## Ga2AsP(110) with a Zn overlayer
DFT (r2SCAN) results
interfacial energy per unit area (γ_int): 0.76 J m⁻²

## ZrC(001) with a Cu(001) overlayer
r2SCAN+rVV10 results
work of separation: 2.50 J m⁻²
adhesion work (no more than twice the surface energy of the metal): 2.50 J m⁻²
angle of contact: 76 °
interfacial distance: 2.24 Å

## cubic LaRu2(110) on top of hexagonal Nb3Te4(10-10)
r2SCAN+rVV10 results
work of separation: 2.47 J m⁻²
minimum distance across the interface d_min: 2.51 Å
contact potential: -1.05 eV

## cubic Rh(110)/rhombohedral RbNdSe2(0001) Schottky contact
r2SCAN+rVV10 with HSE06 band edges results
remark: this method failed a lab check: a barrier's change between two metals on one substrate; 4f levels left out
Schottky barrier Φ_n: 2.43 eV
Schottky barrier Φ_p: 0.08 eV